Calculated properties

crystal & theory & result \\
\hline
Ge, doped with 10^20.28 cm⁻³ Ga, grown at 870 °C & VASP (PBEsol with hybrid band edges) & log10 of the holes per cm³ 20.28; acceptor level 0.00817 eV; log10 of the compensating charge per cm³ 14.28; log10 of the solubility per cm³ 20.65; supersaturation -0.272 eV \\
silicon–germanium with 25% germanium content, grown at 900 °C and doped with gallium to 10^19.3 atoms/cm³ & HSE (25% exact exchange in Si, 33% in Ge) defect energies with mass action & log10 of the holes per cm³ 19.30; log10 of the solubility per cm³ 19.91; supersaturation -0.288 eV \\
Zn-doped (10^17.98 cm⁻³) InAs alloyed with 47% GaAs and grown at 720 °C with an anion share of 0.57 & HSE (33% exact exchange) defect energies in mass action & log10 of the holes per cm³ 17.91; log10 of the compensating charge per cm³ 12.62; log10 of the solubility per cm³ 19.71; supersaturation -0.663 eV \\
Cu-doped (10^19.3 cm⁻³) ZnTe alloyed with 10% CdTe and grown at 1000 °C with an anion share of 0.2 & VASP (PBEsol with hybrid band edges) & log10 of the holes per cm³ 17.60; log10 of the compensating charge per cm³ 18.79; log10 of the solubility per cm³ 18.84; supersaturation 0.122 eV \\